Calculated properties

| Crystal | Space group | Functional | Result |
|---|---|---|---|
| TiRe4OsN2 | P-6m2 | DFT-PBEsol | theoretical density 17.58 g/cm³; N(E_F) 0.44 per eV per atom |
| Li₃Ir₄Ga₈ | Pm3̄m | DFT-r2SCAN | theoretical density 10.39 g/cm³; energy relative to the most stable decomposition products 6 meV per atom; atomization energy per atom 4.24 eV per atom; N(E_F) 0.42 per eV per atom |
| SrAl2GeO6 | C2/c | DFT-r2SCAN | theoretical density 4.48 g/cm³; energy relative to the most stable decomposition products 66 meV per atom; atomization energy per atom 5.84 eV per atom |
| NaMgScBr₆ | C2 | r2SCAN+rVV10 | theoretical density 3.74 g/cm³; energy relative to the most stable decomposition products 8 meV per atom; atomization energy per atom 3.61 eV per atom |